Relaxed structures from a DFT study of HBr adsorbed on bare ZrN(100)

They can include metastable forms and reference structures, such as a clean host or a free molecule. Learned potentials proposed many of the starting structures, and made any amorphous part.

A slab (BrHN52Zr52), relaxed in r2SCAN+rVV10 with the first 52 atoms held:
106
Lattice="11.6696 0 0 0 11.6696 0 0 0 24" pbc="T T F"
N 0 0 5
Zr 2.244 0.449 5
N 4.488 0.898 5
Zr 6.732 1.347 5
N 8.977 1.795 5
Zr 11.221 2.244 5
N 1.795 2.693 5
Zr 4.04 3.142 5
N 6.284 3.591 5
Zr 8.528 4.04 5
N 10.772 4.488 5
Zr 1.347 4.937 5
N 3.591 5.386 5
Zr 5.835 5.835 5
N 8.079 6.284 5
Zr 10.323 6.732 5
N 0.898 7.181 5
Zr 3.142 7.63 5
N 5.386 8.079 5
Zr 7.63 8.528 5
N 9.874 8.977 5
Zr 0.449 9.425 5
N 2.693 9.874 5
Zr 4.937 10.323 5
N 7.181 10.772 5
Zr 9.425 11.221 5
Zr 0 0 7.289
N 2.244 0.449 7.289
Zr 4.488 0.898 7.289
N 6.732 1.347 7.289
Zr 8.977 1.795 7.289
N 11.221 2.244 7.289
Zr 1.795 2.693 7.289
N 4.04 3.142 7.289
Zr 6.284 3.591 7.289
N 8.528 4.04 7.289
Zr 10.772 4.488 7.289
N 1.347 4.937 7.289
Zr 3.591 5.386 7.289
N 5.835 5.835 7.289
Zr 8.079 6.284 7.289
N 10.323 6.732 7.289
Zr 0.898 7.181 7.289
N 3.142 7.63 7.289
Zr 5.386 8.079 7.289
N 7.63 8.528 7.289
Zr 9.874 8.977 7.289
N 0.449 9.425 7.289
Zr 2.693 9.874 7.289
N 4.937 10.323 7.289
Zr 7.181 10.772 7.289
N 9.425 11.221 7.289
Zr 2.245 0.442 9.583
N 4.488 0.896 9.608
Zr 6.733 1.348 9.585
N 8.979 1.788 9.615
Zr 11.221 2.247 9.584
N 1.793 2.701 9.614
Zr 4.039 3.14 9.585
N 6.284 3.593 9.607
Zr 8.529 4.045 9.582
N 10.773 4.5 9.624
Zr 1.339 4.964 9.579
N 3.586 5.389 9.619
Zr 5.832 5.833 9.584
N 8.09 6.291 9.626
Zr 10.346 6.755 9.585
N 0.896 7.182 9.619
Zr 3.11 7.626 9.575
N 5.385 8.078 9.623
Zr 7.652 8.531 9.567
Zr 0.436 9.395 9.585
N 2.683 9.868 9.624
Zr 4.938 10.325 9.585
N 7.185 10.768 9.627
Zr 9.431 11.204 9.57
N 11.668 11.659 9.626
N 9.876 8.976 9.663
Zr -0.001 0.007 11.784
Zr 4.487 0.895 11.777
Zr 8.978 1.804 11.774
Zr 1.795 2.685 11.774
Zr 6.286 3.594 11.776
Zr 10.772 4.483 11.786
Zr 3.591 5.386 11.785
Zr 8.073 6.285 11.784
Zr 5.385 8.078 11.773
N 7.614 8.52 11.824
Zr 2.697 9.877 11.786
Zr 7.187 10.766 11.795
N 9.425 11.243 11.825
N 2.245 0.443 11.918
N 6.737 1.346 11.914
N 11.221 2.246 11.918
N 4.038 3.14 11.914
N 8.528 4.045 11.917
N 1.349 4.925 11.862
N 5.831 5.838 11.917
N 10.323 6.734 11.872
N 3.151 7.632 11.861
N 0.446 9.426 11.871
N 4.941 10.318 11.917
Zr 0.905 7.176 12.017
Zr 9.867 8.982 11.976
H 1.081 7.06 13.927
Br 9.449 9.259 14.591

A slab (BrHN52Zr52), relaxed in r2SCAN+rVV10 with the first 52 atoms held:
106
Lattice="11.6696 0 0 0 11.6696 0 0 0 24" pbc="T T F"
N 0 0 5
Zr 2.244 0.449 5
N 4.488 0.898 5
Zr 6.732 1.347 5
N 8.977 1.795 5
Zr 11.221 2.244 5
N 1.795 2.693 5
Zr 4.04 3.142 5
N 6.284 3.591 5
Zr 8.528 4.04 5
N 10.772 4.488 5
Zr 1.347 4.937 5
N 3.591 5.386 5
Zr 5.835 5.835 5
N 8.079 6.284 5
Zr 10.323 6.732 5
N 0.898 7.181 5
Zr 3.142 7.63 5
N 5.386 8.079 5
Zr 7.63 8.528 5
N 9.874 8.977 5
Zr 0.449 9.425 5
N 2.693 9.874 5
Zr 4.937 10.323 5
N 7.181 10.772 5
Zr 9.425 11.221 5
Zr 0 0 7.289
N 2.244 0.449 7.289
Zr 4.488 0.898 7.289
N 6.732 1.347 7.289
Zr 8.977 1.795 7.289
N 11.221 2.244 7.289
Zr 1.795 2.693 7.289
N 4.04 3.142 7.289
Zr 6.284 3.591 7.289
N 8.528 4.04 7.289
Zr 10.772 4.488 7.289
N 1.347 4.937 7.289
Zr 3.591 5.386 7.289
N 5.835 5.835 7.289
Zr 8.079 6.284 7.289
N 10.323 6.732 7.289
Zr 0.898 7.181 7.289
N 3.142 7.63 7.289
Zr 5.386 8.079 7.289
N 7.63 8.528 7.289
Zr 9.874 8.977 7.289
N 0.449 9.425 7.289
Zr 2.693 9.874 7.289
N 4.937 10.323 7.289
Zr 7.181 10.772 7.289
N 9.425 11.221 7.289
Zr 2.244 0.445 9.583
N 4.487 0.9 9.601
Zr 6.731 1.356 9.575
N 8.976 1.796 9.602
Zr 11.218 2.239 9.585
N 1.794 2.701 9.602
Zr 4.045 3.144 9.575
N 6.283 3.592 9.605
Zr 8.52 4.041 9.575
N 10.773 4.488 9.61
Zr 1.347 4.955 9.578
N 3.59 5.389 9.61
Zr 5.834 5.829 9.574
N 8.087 6.285 9.607
Zr 10.337 6.738 9.576
N 0.895 7.18 9.64
Zr 3.125 7.625 9.577
N 5.382 8.08 9.605
Zr 7.638 8.527 9.584
N 9.877 8.977 9.609
Zr 0.452 9.414 9.594
N 2.692 9.869 9.61
Zr 4.929 10.327 9.584
N 7.178 10.773 9.6
Zr 9.43 11.222 9.582
N 0.003 11.663 9.605
Zr 11.655 0.098 11.767
Zr 4.485 0.911 11.769
Zr 8.965 1.797 11.77
Zr 1.801 2.709 11.768
Zr 6.283 3.593 11.774
Zr 10.76 4.471 11.778
Zr 3.607 5.388 11.776
Zr 8.074 6.275 11.769
Zr 5.406 8.075 11.769
Zr 9.783 8.966 11.771
Zr 2.785 9.89 11.772
Zr 7.165 10.779 11.77
N 2.245 0.453 11.916
N 6.73 1.356 11.912
N 11.214 2.258 11.934
N 4.047 3.143 11.912
N 8.518 4.041 11.911
N 1.351 4.928 11.903
N 5.834 5.828 11.914
N 10.31 6.729 11.861
Zr 0.914 7.07 11.905
N 3.155 7.632 11.863
N 7.625 8.523 11.931
N 4.944 10.327 11.928
N 9.422 11.227 11.913
N 0.438 9.469 11.963
H 0.492 9.261 12.977
Br 0.831 7.488 14.606

A slab (BrHN52Zr52), relaxed in r2SCAN+rVV10 with the first 52 atoms held:
106
Lattice="11.6696 0 0 0 11.6696 0 0 0 24" pbc="T T F"
N 0 0 5
Zr 2.244 0.449 5
N 4.488 0.898 5
Zr 6.732 1.347 5
N 8.977 1.795 5
Zr 11.221 2.244 5
N 1.795 2.693 5
Zr 4.04 3.142 5
N 6.284 3.591 5
Zr 8.528 4.04 5
N 10.772 4.488 5
Zr 1.347 4.937 5
N 3.591 5.386 5
Zr 5.835 5.835 5
N 8.079 6.284 5
Zr 10.323 6.732 5
N 0.898 7.181 5
Zr 3.142 7.63 5
N 5.386 8.079 5
Zr 7.63 8.528 5
N 9.874 8.977 5
Zr 0.449 9.425 5
N 2.693 9.874 5
Zr 4.937 10.323 5
N 7.181 10.772 5
Zr 9.425 11.221 5
Zr 0 0 7.289
N 2.244 0.449 7.289
Zr 4.488 0.898 7.289
N 6.732 1.347 7.289
Zr 8.977 1.795 7.289
N 11.221 2.244 7.289
Zr 1.795 2.693 7.289
N 4.04 3.142 7.289
Zr 6.284 3.591 7.289
N 8.528 4.04 7.289
Zr 10.772 4.488 7.289
N 1.347 4.937 7.289
Zr 3.591 5.386 7.289
N 5.835 5.835 7.289
Zr 8.079 6.284 7.289
N 10.323 6.732 7.289
Zr 0.898 7.181 7.289
N 3.142 7.63 7.289
Zr 5.386 8.079 7.289
N 7.63 8.528 7.289
Zr 9.874 8.977 7.289
N 0.449 9.425 7.289
Zr 2.693 9.874 7.289
N 4.937 10.323 7.289
Zr 7.181 10.772 7.289
N 9.425 11.221 7.289
Zr 2.245 0.448 9.585
N 4.49 0.897 9.607
Zr 6.73 1.349 9.584
N 8.976 1.797 9.623
Zr 11.222 2.243 9.585
N 1.794 2.693 9.608
Zr 4.037 3.142 9.585
N 6.287 3.595 9.619
Zr 8.523 4.071 9.575
N 10.766 4.499 9.625
Zr 1.34 4.936 9.584
N 3.599 5.388 9.614
Zr 5.862 5.842 9.579
N 8.08 6.285 9.619
Zr 10.293 6.746 9.584
N 0.887 7.183 9.626
Zr 3.144 7.63 9.584
N 5.398 8.078 9.624
Zr 7.654 8.505 9.585
Zr 0.432 9.42 9.57
N 2.686 9.871 9.615
Zr 4.942 10.322 9.583
N 7.188 10.761 9.626
Zr 9.429 11.199 9.567
N 11.665 11.665 9.627
N 9.874 8.975 9.662
Zr 4.492 0.895 11.776
Zr 8.975 1.797 11.773
Zr 1.793 2.694 11.777
Zr 6.283 3.59 11.785
Zr 10.774 4.485 11.786
Zr 3.582 5.387 11.774
Zr 0.905 7.182 11.784
Zr 5.381 8.079 11.787
N 0.47 9.426 11.826
Zr 2.701 9.873 11.774
Zr 7.182 10.778 11.784
N 9.418 11.236 11.826
Zr 11.664 11.665 11.794
N 2.244 0.445 11.914
N 6.736 1.351 11.917
N 11.216 2.24 11.917
N 4.038 3.143 11.914
N 8.53 4.031 11.861
N 1.34 4.937 11.919
N 5.823 5.832 11.862
N 10.323 6.735 11.87
N 3.143 7.63 11.919
N 7.632 8.527 11.87
N 4.943 10.323 11.917
Zr 8.073 6.276 12.018
Zr 9.88 8.985 11.978
H 7.959 6.102 13.929
Br 10.14 9.376 14.595

A slab (BrHN52Zr52), relaxed in r2SCAN+rVV10 with the first 52 atoms held:
106
Lattice="11.6696 0 0 0 11.6696 0 0 0 24" pbc="T T F"
N 0 0 5
Zr 2.244 0.449 5
N 4.488 0.898 5
Zr 6.732 1.347 5
N 8.977 1.795 5
Zr 11.221 2.244 5
N 1.795 2.693 5
Zr 4.04 3.142 5
N 6.284 3.591 5
Zr 8.528 4.04 5
N 10.772 4.488 5
Zr 1.347 4.937 5
N 3.591 5.386 5
Zr 5.835 5.835 5
N 8.079 6.284 5
Zr 10.323 6.732 5
N 0.898 7.181 5
Zr 3.142 7.63 5
N 5.386 8.079 5
Zr 7.63 8.528 5
N 9.874 8.977 5
Zr 0.449 9.425 5
N 2.693 9.874 5
Zr 4.937 10.323 5
N 7.181 10.772 5
Zr 9.425 11.221 5
Zr 0 0 7.289
N 2.244 0.449 7.289
Zr 4.488 0.898 7.289
N 6.732 1.347 7.289
Zr 8.977 1.795 7.289
N 11.221 2.244 7.289
Zr 1.795 2.693 7.289
N 4.04 3.142 7.289
Zr 6.284 3.591 7.289
N 8.528 4.04 7.289
Zr 10.772 4.488 7.289
N 1.347 4.937 7.289
Zr 3.591 5.386 7.289
N 5.835 5.835 7.289
Zr 8.079 6.284 7.289
N 10.323 6.732 7.289
Zr 0.898 7.181 7.289
N 3.142 7.63 7.289
Zr 5.386 8.079 7.289
N 7.63 8.528 7.289
Zr 9.874 8.977 7.289
N 0.449 9.425 7.289
Zr 2.693 9.874 7.289
N 4.937 10.323 7.289
Zr 7.181 10.772 7.289
N 9.425 11.221 7.289
Zr 2.249 0.432 9.57
N 4.487 0.887 9.625
Zr 6.733 1.34 9.584
N 8.976 1.794 9.608
Zr 11.221 2.245 9.585
N 1.798 2.686 9.615
Zr 4.039 3.145 9.584
N 6.281 3.599 9.614
Zr 8.527 4.037 9.585
N 10.772 4.49 9.607
Zr 1.347 4.943 9.582
N 3.592 5.398 9.624
Zr 5.828 5.862 9.579
N 8.074 6.287 9.619
Zr 10.32 6.73 9.584
N 0.908 7.189 9.626
Zr 3.165 7.653 9.585
N 5.384 8.08 9.62
Zr 7.599 8.524 9.575
N 9.873 8.976 9.623
Zr 0.47 9.429 9.567
Zr 4.924 10.293 9.585
N 7.171 10.766 9.625
Zr 9.426 11.222 9.585
N 0.004 11.665 9.627
N 2.694 9.874 9.662
N 2.244 0.47 11.826
Zr 4.487 0.905 11.784
Zr 8.976 1.793 11.777
Zr 1.796 2.702 11.774
Zr 6.283 3.582 11.773
Zr 10.774 4.492 11.776
Zr 3.59 5.381 11.786
Zr 8.079 6.283 11.785
Zr 0.892 7.182 11.784
Zr 9.873 8.975 11.773
N 0.433 9.418 11.825
Zr 7.185 10.775 11.786
Zr 0.005 11.664 11.795
N 6.733 1.34 11.919
N 11.225 2.244 11.914
N 4.039 3.144 11.919
N 8.527 4.038 11.914
N 1.347 4.943 11.917
N 5.837 5.823 11.862
N 10.319 6.736 11.917
N 3.142 7.632 11.871
N 7.639 8.53 11.86
N 4.934 10.323 11.871
N 9.43 11.216 11.917
Zr 5.394 8.073 12.017
Zr 2.685 9.88 11.976
H 5.571 7.956 13.929
Br 2.28 10.146 14.594

A slab (BrHN52Zr52), relaxed in r2SCAN+rVV10 with the first 52 atoms held:
106
Lattice="11.6696 0 0 0 11.6696 0 0 0 24" pbc="T T F"
N 0 0 5
Zr 2.244 0.449 5
N 4.488 0.898 5
Zr 6.732 1.347 5
N 8.977 1.795 5
Zr 11.221 2.244 5
N 1.795 2.693 5
Zr 4.04 3.142 5
N 6.284 3.591 5
Zr 8.528 4.04 5
N 10.772 4.488 5
Zr 1.347 4.937 5
N 3.591 5.386 5
Zr 5.835 5.835 5
N 8.079 6.284 5
Zr 10.323 6.732 5
N 0.898 7.181 5
Zr 3.142 7.63 5
N 5.386 8.079 5
Zr 7.63 8.528 5
N 9.874 8.977 5
Zr 0.449 9.425 5
N 2.693 9.874 5
Zr 4.937 10.323 5
N 7.181 10.772 5
Zr 9.425 11.221 5
Zr 0 0 7.289
N 2.244 0.449 7.289
Zr 4.488 0.898 7.289
N 6.732 1.347 7.289
Zr 8.977 1.795 7.289
N 11.221 2.244 7.289
Zr 1.795 2.693 7.289
N 4.04 3.142 7.289
Zr 6.284 3.591 7.289
N 8.528 4.04 7.289
Zr 10.772 4.488 7.289
N 1.347 4.937 7.289
Zr 3.591 5.386 7.289
N 5.835 5.835 7.289
Zr 8.079 6.284 7.289
N 10.323 6.732 7.289
Zr 0.898 7.181 7.289
N 3.142 7.63 7.289
Zr 5.386 8.079 7.289
N 7.63 8.528 7.289
Zr 9.874 8.977 7.289
N 0.449 9.425 7.289
Zr 2.693 9.874 7.289
N 4.937 10.323 7.289
Zr 7.181 10.772 7.289
N 9.425 11.221 7.289
Zr 2.233 0.446 9.591
N 4.483 0.886 9.613
Zr 6.727 1.346 9.582
N 8.973 1.79 9.617
Zr 11.222 2.234 9.59
N 1.794 2.688 9.615
Zr 4.035 3.143 9.584
N 6.282 3.603 9.614
Zr 8.53 4.048 9.582
N 10.771 4.489 9.609
Zr 1.343 4.93 9.582
N 3.594 5.387 9.619
Zr 5.834 5.864 9.584
N 8.077 6.292 9.627
Zr 10.317 6.742 9.591
N 0.908 7.187 9.623
Zr 3.172 7.632 9.581
N 5.392 8.081 9.612
Zr 7.616 8.526 9.59
Zr 0.446 9.43 9.558
N 2.691 9.87 9.629
Zr 4.942 10.296 9.575
N 7.183 10.771 9.629
Zr 9.433 11.216 9.56
N 9.872 8.979 9.666
N 11.665 11.663 9.659
Zr 4.486 0.904 11.773
Zr 8.969 1.802 11.776
Zr 1.791 2.684 11.784
Zr 6.282 3.587 11.773
Zr 10.772 4.491 11.775
Zr 3.591 5.38 11.785
Zr 8.087 6.293 11.796
Zr 0.896 7.172 11.774
N 0.492 9.395 11.771
Zr 2.697 9.872 11.787
Zr 7.174 10.775 11.787
N 9.382 11.247 11.772
N 2.236 0.437 11.917
N 6.729 1.345 11.916
N 11.211 2.233 11.919
N 4.037 3.143 11.918
N 8.526 4.046 11.913
N 1.346 4.931 11.914
N 5.839 5.83 11.877
N 10.328 6.745 11.926
N 3.139 7.625 11.876
N 7.645 8.543 11.883
Zr 9.9 9.005 11.888
N 4.934 10.328 11.876
Zr 11.65 11.642 11.897
Zr 5.385 8.075 12.007
H 5.379 8.067 13.938
Br 10.819 10.388 14.398

A slab (BrHN52Zr52), relaxed in rev-vdW-DF2 with the first 52 atoms held:
106
Lattice="11.6754 0 0 0 11.6754 0 0 0 24.012" pbc="T T F"
N 0 0 5.003
Zr 2.245 0.449 5.003
N 4.49 0.898 5.003
Zr 6.735 1.348 5.003
N 8.982 1.796 5.003
Zr 11.227 2.245 5.003
N 1.796 2.694 5.003
Zr 4.042 3.144 5.003
N 6.287 3.593 5.003
Zr 8.532 4.042 5.003
N 10.777 4.49 5.003
Zr 1.348 4.939 5.003
N 3.593 5.389 5.003
Zr 5.838 5.838 5.003
N 8.083 6.287 5.003
Zr 10.328 6.735 5.003
N 0.898 7.185 5.003
Zr 3.144 7.634 5.003
N 5.389 8.083 5.003
Zr 7.634 8.532 5.003
N 9.879 8.982 5.003
Zr 0.449 9.43 5.003
N 2.694 9.879 5.003
Zr 4.939 10.328 5.003
N 7.185 10.777 5.003
Zr 9.43 11.227 5.003
Zr 0 0 7.293
N 2.245 0.449 7.293
Zr 4.49 0.898 7.293
N 6.735 1.348 7.293
Zr 8.982 1.796 7.293
N 11.227 2.245 7.293
Zr 1.796 2.694 7.293
N 4.042 3.144 7.293
Zr 6.287 3.593 7.293
N 8.532 4.042 7.293
Zr 10.777 4.49 7.293
N 1.348 4.939 7.293
Zr 3.593 5.389 7.293
N 5.838 5.838 7.293
Zr 8.083 6.287 7.293
N 10.328 6.735 7.293
Zr 0.898 7.185 7.293
N 3.144 7.634 7.293
Zr 5.389 8.083 7.293
N 7.634 8.532 7.293
Zr 9.879 8.982 7.293
N 0.449 9.43 7.293
Zr 2.694 9.879 7.293
N 4.939 10.328 7.293
Zr 7.185 10.777 7.293
N 9.43 11.227 7.293
Zr 2.246 0.448 9.587
N 4.493 0.889 9.619
Zr 6.737 1.344 9.585
N 8.982 1.787 9.618
Zr 11.227 2.241 9.585
N 1.795 2.694 9.614
Zr 4.041 3.146 9.584
N 6.287 3.601 9.619
Zr 8.531 4.046 9.585
N 10.774 4.5 9.618
Zr 1.346 4.941 9.587
N 3.594 5.393 9.623
Zr 5.835 5.859 9.581
N 8.082 6.291 9.633
Zr 10.319 6.763 9.584
N 0.902 7.188 9.629
Zr 3.157 7.637 9.577
Zr 7.642 8.534 9.589
N 9.874 8.98 9.613
Zr 0.425 9.425 9.584
N 2.689 9.876 9.629
Zr 4.948 10.31 9.579
N 7.186 10.773 9.633
Zr 9.435 11.198 9.586
N 11.674 11.671 9.623
N 5.395 8.085 9.651
Zr 4.49 0.901 11.78
Zr 8.981 1.8 11.779
Zr 1.795 2.696 11.782
Zr 6.29 3.588 11.78
Zr 10.776 4.487 11.779
Zr 3.595 5.394 11.79
Zr 8.081 6.29 11.801
Zr 0.891 7.184 11.79
Zr 2.702 9.877 11.788
Zr 7.185 10.774 11.801
Zr 0 11.674 11.791
N 2.248 0.449 11.915
N 6.736 1.345 11.915
N 11.226 2.242 11.917
N 4.043 3.146 11.916
N 8.531 4.044 11.916
N 1.345 4.941 11.915
N 5.84 5.828 11.864
N 10.329 6.729 11.885
N 3.128 7.632 11.854
N 7.637 8.533 11.854
N 0.458 9.431 11.878
N 4.939 10.338 11.866
N 9.429 11.233 11.883
Zr 5.382 8.083 11.97
Zr 9.886 8.982 12.004
H 9.931 8.994 13.939
Br 5.28 8.056 14.619

A slab (BrHN52Zr52), relaxed in vdW-DF2 with the first 52 atoms held:
106
Lattice="11.9497 0 0 0 11.9497 0 0 0 24.576" pbc="T T F"
N 0 0 5.12
Zr 2.298 0.46 5.12
N 4.596 0.92 5.12
Zr 6.894 1.379 5.12
N 9.192 1.838 5.12
Zr 11.49 2.298 5.12
N 1.838 2.758 5.12
Zr 4.137 3.217 5.12
N 6.435 3.677 5.12
Zr 8.733 4.137 5.12
N 11.03 4.596 5.12
Zr 1.379 5.056 5.12
N 3.677 5.515 5.12
Zr 5.975 5.975 5.12
N 8.273 6.435 5.12
Zr 10.571 6.894 5.12
N 0.92 7.353 5.12
Zr 3.217 7.813 5.12
N 5.515 8.273 5.12
Zr 7.813 8.733 5.12
N 10.111 9.192 5.12
Zr 0.46 9.651 5.12
N 2.758 10.111 5.12
Zr 5.056 10.571 5.12
N 7.353 11.03 5.12
Zr 9.651 11.49 5.12
Zr 0 0 7.464
N 2.298 0.46 7.464
Zr 4.596 0.92 7.464
N 6.894 1.379 7.464
Zr 9.192 1.838 7.464
N 11.49 2.298 7.464
Zr 1.838 2.758 7.464
N 4.137 3.217 7.464
Zr 6.435 3.677 7.464
N 8.733 4.137 7.464
Zr 11.03 4.596 7.464
N 1.379 5.056 7.464
Zr 3.677 5.515 7.464
N 5.975 5.975 7.464
Zr 8.273 6.435 7.464
N 10.571 6.894 7.464
Zr 0.92 7.353 7.464
N 3.217 7.813 7.464
Zr 5.515 8.273 7.464
N 7.813 8.733 7.464
Zr 10.111 9.192 7.464
N 0.46 9.651 7.464
Zr 2.758 10.111 7.464
N 5.056 10.571 7.464
Zr 7.353 11.03 7.464
N 9.651 11.49 7.464
Zr 2.299 0.459 9.816
Zr 6.895 1.375 9.813
Zr 11.49 2.293 9.813
Zr 4.137 3.22 9.812
Zr 8.732 4.141 9.814
Zr 1.377 5.056 9.816
Zr 5.972 6.002 9.812
Zr 10.561 6.93 9.814
Zr 3.237 7.818 9.807
Zr 7.825 8.734 9.823
N 10.105 9.191 9.842
Zr 0.427 9.645 9.814
Zr 5.067 10.545 9.809
Zr 9.658 11.453 9.817
N 4.599 0.907 9.862
N 9.193 1.826 9.861
N 1.837 2.758 9.853
N 6.435 3.688 9.862
N 11.027 4.609 9.862
N 3.679 5.521 9.864
N 8.273 6.439 9.874
N 0.925 7.357 9.873
N 5.524 8.275 9.894
N 2.75 10.107 9.873
N 7.354 11.026 9.874
N 11.947 11.945 9.863
Zr 11.948 0.002 12.076
Zr 4.592 0.923 12.069
Zr 9.19 1.846 12.067
Zr 1.837 2.76 12.071
Zr 6.439 3.667 12.068
Zr 11.03 4.59 12.067
Zr 3.68 5.517 12.075
N 5.978 5.97 12.131
Zr 8.273 6.434 12.084
Zr 0.912 7.351 12.075
N 3.208 7.811 12.124
N 7.82 8.733 12.123
Zr 2.764 10.111 12.072
N 5.053 10.574 12.134
Zr 7.351 11.03 12.085
N 2.298 0.458 12.184
N 6.893 1.376 12.185
N 11.489 2.295 12.187
N 4.138 3.219 12.185
N 8.732 4.139 12.186
N 1.378 5.058 12.184
N 10.571 6.898 12.156
N 0.456 9.651 12.15
N 9.65 11.486 12.154
Zr 5.505 8.272 12.291
Zr 10.118 9.194 12.35
H 10.146 9.201 14.273
Br 5.436 8.253 14.988

A slab (BrHN52Zr52), relaxed in RPBE with the first 52 atoms held:
106
Lattice="11.7758 0 0 0 11.7758 0 0 0 24.2184" pbc="T T F"
N 0 0 5.045
Zr 2.264 0.453 5.045
N 4.529 0.906 5.045
Zr 6.793 1.359 5.045
N 9.059 1.811 5.045
Zr 11.323 2.264 5.045
N 1.811 2.717 5.045
Zr 4.077 3.171 5.045
N 6.341 3.624 5.045
Zr 8.606 4.077 5.045
N 10.87 4.529 5.045
Zr 1.359 4.982 5.045
N 3.624 5.435 5.045
Zr 5.888 5.888 5.045
N 8.152 6.341 5.045
Zr 10.417 6.793 5.045
N 0.906 7.246 5.045
Zr 3.171 7.699 5.045
N 5.435 8.152 5.045
Zr 7.699 8.606 5.045
N 9.964 9.059 5.045
Zr 0.453 9.511 5.045
N 2.717 9.964 5.045
Zr 4.982 10.417 5.045
N 7.246 10.87 5.045
Zr 9.511 11.323 5.045
Zr 0 0 7.355
N 2.264 0.453 7.355
Zr 4.529 0.906 7.355
N 6.793 1.359 7.355
Zr 9.059 1.811 7.355
N 11.323 2.264 7.355
Zr 1.811 2.717 7.355
N 4.077 3.171 7.355
Zr 6.341 3.624 7.355
N 8.606 4.077 7.355
Zr 10.87 4.529 7.355
N 1.359 4.982 7.355
Zr 3.624 5.435 7.355
N 5.888 5.888 7.355
Zr 8.152 6.341 7.355
N 10.417 6.793 7.355
Zr 0.906 7.246 7.355
N 3.171 7.699 7.355
Zr 5.435 8.152 7.355
N 7.699 8.606 7.355
Zr 9.964 9.059 7.355
N 0.453 9.511 7.355
Zr 2.717 9.964 7.355
N 4.982 10.417 7.355
Zr 7.246 10.87 7.355
N 9.511 11.323 7.355
Zr 2.266 0.452 9.672
N 4.532 0.895 9.696
Zr 6.795 1.355 9.67
N 9.059 1.801 9.696
Zr 11.323 2.26 9.67
N 1.811 2.717 9.691
Zr 4.076 3.174 9.669
N 6.341 3.633 9.696
Zr 8.604 4.081 9.67
N 10.867 4.54 9.696
Zr 1.357 4.983 9.672
N 3.626 5.441 9.702
Zr 5.885 5.912 9.669
N 8.152 6.346 9.713
Zr 10.407 6.825 9.67
N 0.909 7.25 9.708
Zr 3.187 7.704 9.664
N 5.442 8.154 9.74
Zr 7.709 8.607 9.679
N 9.958 9.057 9.692
Zr 0.426 9.506 9.669
N 2.713 9.96 9.708
Zr 4.992 10.395 9.667
N 7.248 10.865 9.713
Zr 9.517 11.29 9.672
N 11.774 11.771 9.701
Zr 0.001 0.001 11.881
Zr 4.528 0.91 11.869
Zr 9.058 1.817 11.869
Zr 1.811 2.719 11.871
Zr 6.344 3.617 11.869
Zr 10.869 4.524 11.869
Zr 3.624 5.436 11.88
Zr 8.152 6.34 11.892
Zr 0.9 7.244 11.879
Zr 2.723 9.964 11.878
Zr 7.246 10.87 11.892
N 2.268 0.453 12.026
N 6.794 1.357 12.028
N 11.323 2.261 12.03
N 4.077 3.174 12.029
N 8.604 4.079 12.028
N 1.357 4.983 12.026
N 5.89 5.877 11.974
N 10.418 6.785 11.997
N 3.154 7.697 11.964
N 7.703 8.606 11.965
N 0.464 9.513 11.988
N 4.982 10.429 11.977
N 9.51 11.331 11.994
Zr 5.425 8.152 12.087
Zr 9.974 9.06 12.12
H 10.025 9.074 14.054
Br 5.33 8.124 14.776
